Computed values

At the r2SCAN meta-GGA level, a B substitutional on C (B_C) (next to 3 C) in GeSiC₃ in Imm2 (1 in 30) shows a density of states within about 0.4 eV of the Fermi level of 0.078 states/eV per atom.
According to DFT (PBEsol), Zr substituting for V in TaVGe in Pnma (12.5% Zr) has a density of states within about 0.4 eV of the Fermi level of 0.452 states/eV per atom.